When the elementary step SiH2OH* + * → SiH2* + OH* on Si-terminated Mo5Si3(110) is calculated with rev-vdW-DF2, the breaking O-Si bond distance at the TS is 2.44 Å, the rigid-slab imaginary frequency at the first-order saddle point, given as a positive number is 171 cm^-1, the net atomic Bader charges summed over the adsorbate in the transition state is -0.68 e and the ZPE correction to E_a,fwd is -0.04 eV.